DFT results

SnCdTl₂Te₄ (space group No. 121), n-type carriers | r2SCAN + spin-orbit coupling (remark: The undoped crystal's own electrons and holes change the coefficient by 10 μV/K or more up to 10¹⁸ per cm³ at 600 K and up to 10¹⁹ at 900 K, and the second set's often at heavier doping and lower temperature too. Those values hang on the gap, and on giving electrons and holes the same relaxation time. r2SCAN usually makes a gap too narrow. HSE06 gives these bands a gap of 0.68 eV) | 300 K Seebeck coefficient when doped to 1e+18 carriers per cubic centimeter: -423 μV K⁻¹ | 300 K Seebeck coefficient when doped to 1e+19 carriers per cubic centimeter: -235 μV K⁻¹ | 300 K Seebeck coefficient when doped to 1e+20 carriers per cubic centimeter: -102 μV K⁻¹ | 300 K Seebeck coefficient when doped to 1e+21 carriers per cubic centimeter: -34 μV K⁻¹
cubic PtBaAs, hole carriers | r2SCAN + spin-orbit coupling (remark: The undoped crystal's own electrons and holes change the coefficient by 10 μV/K or more up to 10²¹ per cm³ at 300 K, up to 10²¹ at 600 K and up to 10²¹ at 900 K, and the second set's often at heavier doping and lower temperature too. Those values, of which some even have their sign reversed, hang on the overlap, and on giving electrons and holes the same relaxation time. r2SCAN can close a real gap. HSE06 gives these bands no gap) | 300 K Seebeck coefficient when doped to 1e+18 carriers per cubic centimeter: 22 μV K⁻¹ | 300 K Seebeck coefficient when doped to 1e+19 carriers per cubic centimeter: 22 μV K⁻¹ | 300 K Seebeck coefficient when doped to 1e+20 carriers per cubic centimeter: 24 μV K⁻¹ | 300 K Seebeck coefficient when doped to 1e+21 carriers per cubic centimeter: 24 μV K⁻¹
ordered W₀.₅Mo₀.₅Se₀.₅S₁.₅ (space group No. 156), hole carriers | HSE06 + spin-orbit coupling | 300 K Seebeck coefficient when doped to 1e+18 carriers per cubic centimeter: 489 μV K⁻¹ | 300 K Seebeck coefficient when doped to 1e+19 carriers per cubic centimeter: 294 μV K⁻¹ | 300 K Seebeck coefficient when doped to 1e+20 carriers per cubic centimeter: 117 μV K⁻¹ | 300 K Seebeck coefficient when doped to 1e+21 carriers per cubic centimeter: 32 μV K⁻¹
Na₂S (space group No. 62), hole carriers | r2SCAN + spin-orbit coupling | 300 K Seebeck coefficient when doped to 1e+18 carriers per cubic centimeter: 629 μV K⁻¹ | 300 K Seebeck coefficient when doped to 1e+19 carriers per cubic centimeter: 432 μV K⁻¹ | 300 K Seebeck coefficient when doped to 1e+20 carriers per cubic centimeter: 250 μV K⁻¹ | 300 K Seebeck coefficient when doped to 1e+21 carriers per cubic centimeter: 132 μV K⁻¹
K2Zr(BO3)2 (space group R-3m), electrons | HSE06 + spin-orbit coupling | 300 K Seebeck coefficient when doped to 1e+18 carriers per cubic centimeter: -502 μV K⁻¹ | 300 K Seebeck coefficient when doped to 1e+19 carriers per cubic centimeter: -306 μV K⁻¹ | 300 K Seebeck coefficient when doped to 1e+20 carriers per cubic centimeter: -131 μV K⁻¹ | 300 K Seebeck coefficient when doped to 1e+21 carriers per cubic centimeter: -36 μV K⁻¹
ordered Mg₀.₅Zn₀.₅S (space group No. 115), n-type carriers | r2SCAN + spin-orbit coupling | 300 K Seebeck coefficient when doped to 1e+18 carriers per cubic centimeter: -310 μV K⁻¹ | 300 K Seebeck coefficient when doped to 1e+19 carriers per cubic centimeter: -134 μV K⁻¹ | 300 K Seebeck coefficient when doped to 1e+20 carriers per cubic centimeter: -36 μV K⁻¹
GeS2 (space group I-42d), electrons | r2SCAN + spin-orbit coupling | 300 K Seebeck coefficient when doped to 1e+18 carriers per cubic centimeter: -586 μV K⁻¹ | 300 K Seebeck coefficient when doped to 1e+19 carriers per cubic centimeter: -388 μV K⁻¹ | 300 K Seebeck coefficient when doped to 1e+20 carriers per cubic centimeter: -196 μV K⁻¹ | 300 K Seebeck coefficient when doped to 1e+21 carriers per cubic centimeter: -60 μV K⁻¹
GaCd₂AgS₄ (space group No. 121), n-type carriers | HSE06 + spin-orbit coupling | 300 K Seebeck coefficient when doped to 1e+18 carriers per cubic centimeter: -278 μV K⁻¹ | 300 K Seebeck coefficient when doped to 1e+19 carriers per cubic centimeter: -110 μV K⁻¹ | 300 K Seebeck coefficient when doped to 1e+20 carriers per cubic centimeter: -29 μV K⁻¹
HfNbP₃O₁₂ (space group No. 161), hole carriers | HSE06 + spin-orbit coupling (remark: The holes are so heavy that they may hop rather than move in bands, which the calculation assumes) | 300 K Seebeck coefficient when doped to 1e+18 carriers per cubic centimeter: 753 μV K⁻¹ | 300 K Seebeck coefficient when doped to 1e+19 carriers per cubic centimeter: 555 μV K⁻¹ | 300 K Seebeck coefficient when doped to 1e+20 carriers per cubic centimeter: 356 μV K⁻¹ | 300 K Seebeck coefficient when doped to 1e+21 carriers per cubic centimeter: 156 μV K⁻¹
Ga₂MgSiN₄ (space group No. 121), n-type carriers | HSE06 + spin-orbit coupling | 300 K Seebeck coefficient when doped to 1e+18 carriers per cubic centimeter: -336 μV K⁻¹ | 300 K Seebeck coefficient when doped to 1e+19 carriers per cubic centimeter: -154 μV K⁻¹ | 300 K Seebeck coefficient when doped to 1e+20 carriers per cubic centimeter: -43 μV K⁻¹
Ag2SnTeS2 (space group Cmc21), electrons | r2SCAN + spin-orbit coupling (remark: The undoped crystal's own electrons and holes change the coefficient by 10 μV/K or more up to 10¹⁸ per cm³ at 900 K, and the second set's often at heavier doping and lower temperature too. Those values hang on the gap, and on giving electrons and holes the same relaxation time. r2SCAN usually makes a gap too narrow. HSE06 gives these bands a gap of 1.06 eV) | 300 K Seebeck coefficient when doped to 1e+18 carriers per cubic centimeter: -215 μV K⁻¹ | 300 K Seebeck coefficient when doped to 1e+19 carriers per cubic centimeter: -76 μV K⁻¹ | 300 K Seebeck coefficient when doped to 1e+20 carriers per cubic centimeter: -25 μV K⁻¹
MoO₃ (space group No. 7), hole carriers | HSE06 + spin-orbit coupling | 300 K Seebeck coefficient when doped to 1e+18 carriers per cubic centimeter: 650 μV K⁻¹ | 300 K Seebeck coefficient when doped to 1e+19 carriers per cubic centimeter: 452 μV K⁻¹ | 300 K Seebeck coefficient when doped to 1e+20 carriers per cubic centimeter: 254 μV K⁻¹ | 300 K Seebeck coefficient when doped to 1e+21 carriers per cubic centimeter: 67 μV K⁻¹
Ca₃As₂O₈ (space group No. 166), hole carriers | r2SCAN + spin-orbit coupling | 300 K Seebeck coefficient when doped to 1e+18 carriers per cubic centimeter: 735 μV K⁻¹ | 300 K Seebeck coefficient when doped to 1e+19 carriers per cubic centimeter: 537 μV K⁻¹ | 300 K Seebeck coefficient when doped to 1e+20 carriers per cubic centimeter: 341 μV K⁻¹ | 300 K Seebeck coefficient when doped to 1e+21 carriers per cubic centimeter: 160 μV K⁻¹
half-Heusler CoTiSb, hole carriers | HSE06 + spin-orbit coupling | 300 K Seebeck coefficient when doped to 1e+18 carriers per cubic centimeter: 639 μV K⁻¹ | 300 K Seebeck coefficient when doped to 1e+19 carriers per cubic centimeter: 442 μV K⁻¹ | 300 K Seebeck coefficient when doped to 1e+20 carriers per cubic centimeter: 250 μV K⁻¹ | 300 K Seebeck coefficient when doped to 1e+21 carriers per cubic centimeter: 89 μV K⁻¹
BaSb₂ (space group No. 11), n-type carriers | r2SCAN + spin-orbit coupling (remark: The undoped crystal's own electrons and holes change the coefficient by 10 μV/K or more up to 10²⁰ per cm³ at 300 K, up to 10²⁰ at 600 K and up to 10²¹ at 900 K, and the second set's often at heavier doping and lower temperature too. Those values hang on the overlap, and on giving electrons and holes the same relaxation time. r2SCAN can close a real gap) | 300 K Seebeck coefficient when doped to 1e+18 carriers per cubic centimeter: -32 μV K⁻¹ | 300 K Seebeck coefficient when doped to 1e+19 carriers per cubic centimeter: -36 μV K⁻¹ | 300 K Seebeck coefficient when doped to 1e+20 carriers per cubic centimeter: -61 μV K⁻¹ | 300 K Seebeck coefficient when doped to 1e+21 carriers per cubic centimeter: -41 μV K⁻¹
YBiO4 (space group P2/c), holes | r2SCAN + spin-orbit coupling (remark: The undoped crystal's own electrons and holes change the coefficient by 10 μV/K or more up to 10¹⁸ per cm³ at 900 K, and the second set's often at heavier doping and lower temperature too. Those values hang on the gap, and on giving electrons and holes the same relaxation time. r2SCAN usually makes a gap too narrow. HSE06 gives these bands a gap of 2.20 eV) | 300 K Seebeck coefficient when doped to 1e+18 carriers per cubic centimeter: 660 μV K⁻¹ | 300 K Seebeck coefficient when doped to 1e+19 carriers per cubic centimeter: 462 μV K⁻¹ | 300 K Seebeck coefficient when doped to 1e+20 carriers per cubic centimeter: 268 μV K⁻¹ | 300 K Seebeck coefficient when doped to 1e+21 carriers per cubic centimeter: 100 μV K⁻¹